Within r²SCAN+U, NaCr2OF5(010) surface in No. 26 is found to have a γ_surf of 0.9 J/m2.
Cs2AuBi(101) surface in No. 67 was studied in DFT (r2SCAN), where its γ_surf equals 0.2 J/m2.
potassium metavanadate(120) surface in No. 57 was studied in DFT (r2SCAN), where its γ_surf equals 0.3 J/m2.
Ca2HfRuO6(20-1) surface in No. 9 was studied in DFT (r2SCAN), where its γ_surf equals 1.4 J/m2.